DFT results

CdI2-type MgI2, free-standing 2D crystal, 1 layer by r2SCAN meta-GGA => EA 2.47 eV
WS2, neutral antisite sulfur on the tungsten sublattice (S_W) in a sheet, 36-atom cell by DFT (PBE) => EA 4.76 eV